Simulation summary

r²SCAN predicts that Ni7CoNSe15 [Cm] has a ΔHf of -0.20 eV atom⁻¹.